| Crystal | Symmetry | Case | Functional | Remark | Result |
|---|---|---|---|---|---|
| BiSbSeTe2 | - | Br substituting for Te (next to 3 Bi) in a sheet, 7.14% Br | HSE06 | doubtful: the k-mesh, or the interpolation on it, may be too coarse | computed widest band gap in the vicinity of the Fermi level 0.842 eV; net spin magnetization integrated over the cell 1 μ_B |
| RbCuCl₃ | #139 | neutral vacancy on the chlorine sublattice (VCl) (6-fold site), cell size N_atoms = 40 | HSE12s | doubtful: the cells may be in different spin or electronic states, so their differences needn't come from the stated change | computed widest band gap in the vicinity of the Fermi level 1.349 eV |
| LiH₂SeI | #51 | neutral vacancy on the hydrogen sublattice (VH), cell size N_atoms = 40 | CAM-B3LYP | doubtful | computed widest band gap in the vicinity of the Fermi level 4.270 eV |
| Cs₂ZnS₂ | #72 | neutral vacancy on the cesium sublattice (VCs), cell size N_atoms = 30 | HISS | - | computed widest band gap in the vicinity of the Fermi level 3.024 eV; computed E_LUMO − E_HOMO 0.891 eV; net spin magnetization integrated over the cell 1 μ_B; largest single-site spin moment (m_max) 0.381 μ_B |